Simulation summary

Formula	Space group	System	Functional	Theoretical smallest valence-to-conduction band gap at the same k-point [eV]	experimental value
rock-salt CaTe(001)	-	18.9 Å film	HSE	2.411	-
Cs2SnI6	#225	-	r²SCAN	0.506	-
Ti2N2ClBr	#25	ultrathin sheet, 1 layer	GLLB-SC	1.647	-
Li2Sr2CTe	Pmn21	(100) surface, 8.2 Å film	LDA	0.280	-
Ca2SnO4(010)	#55	14.5 Å film	GGA-PBEsol	2.809	bulk Ca2SnO4 (Pbam): band gap = 5.05 eV
Ge2SiN4	P21/m	-	vdW-DF-C09	3.030	-
Ga2Al3P3As2	#44	-	PBE0@PBE	2.935	-
HfSnO4(100)	#65	10.1 Å film	GGA-PBE	1.237	-